{"formula": "gas-phase abstraction Sc(Me-amd)Cp2 + OH → Sc(CH3NC(CH3)NCH2)Cp2 + H2O", "case": "Me-amd: N,N'-dimethylacetamidinate", "xc": "ωB97X-D3(BJ)", "Hirshfeld charge of Sc in the first product [e]": 0.42, "r_O–H (new bond in product 2) [angstrom]": 0.96, "Mayer bond order of the second product's new oxygen–hydrogen bond": 1.00, "Hirshfeld charge on O in the second product [e]": -0.33}